Computed values

We ran B3LYP-D4/C-PCM on the second intermediate in the aqueous oxidation of the Ge-Ge bond of Ge(OH)2-Ge on an edge of a ten-atom cage cut from germanium and capped with H, as on a (100) face (a cluster model of germanium) by peracetic acid (3 further explicit waters, etchant at 1 mol/L, multistep oxidation; at this point: adduct) and found that its germanium–germanium separation along the bond to the leaving group is 2.460 Å.
We ran B3LYP-D4/C-PCM on the intermediate in the aqueous cleavage of the Ge-Ge bond of GeH2(GeH3)-GeH3 (a cluster model of germanium) by OH⁻ (6 further explicit waters, etchant at 1 mol/L, direct path with no adduct; at this point: with the bond broken and a new group on the center) and found that its germanium–germanium separation along the bond to the leaving group is 4.230 Å, its interatomic distance between Ge and O in the new bond is 1.841 Å and its angle between the newly bound group and the leaving group at the reaction center is 51 °.
We ran B3LYP-D4/C-PCM on the first intermediate in the aqueous cleavage of the Ge-Ge bond of Ge(GeH3)(OH)2-GeH3 (a cluster model of germanium) by OH⁻ (6 further explicit waters, etchant at 1 mol/L, associative path; at this point: adduct) and found that its germanium–germanium separation along the bond to the leaving group is 2.448 Å.
When the intermediate in the aqueous oxidation of the Ge-Ge bond of Ge(GeH3)(OH)F-GeH3 (a cluster model of germanium) by HO2⁻ (3 further explicit waters, etchant at 1 mol/L, multistep oxidation; at this point: adduct) is calculated with B3LYP-D4/C-PCM, the germanium–germanium separation along the bond to the leaving group is 2.447 Å.
We ran B3LYP-D4/C-PCM on the first intermediate in the aqueous cleavage of the Ge-Ge bond of Ge(GeH3)(OH)2-GeH3 (a cluster model of germanium) by HF2⁻ (3 further explicit waters, etchant at 1 mol/L, associative path; at this point: adduct) and found that its germanium–germanium separation along the bond to the leaving group is 2.442 Å, its interatomic distance between Ge and F in the new bond is 2.112 Å and its angle between the newly bound group and the leaving group at the reaction center is 86 °.
We ran B3LYP-D4/C-PCM on the second intermediate in the aqueous cleavage of the Ge-Ge bond of GeH(OH)2-GeH3 (a cluster model of germanium) by water (helped by NH3) (3 further explicit waters, etchant at 1 mol/L, associative path; at this point: with the bond broken and a new group on the center) and found that its germanium–germanium separation along the bond to the leaving group is 4.325 Å.